Task: estimate the DFT-PBEsol result for the W-Ta compound W3Ta2 (space group No. 166).
Answer: ρ_calc 18.55 g/cm3, avg. NN distance rNN 2.740 Å, cell length a 4.508 Å, lattice parameter c 13.94 Å and average of the 8 shortest interatomic distances from the Ta site 2.787 Å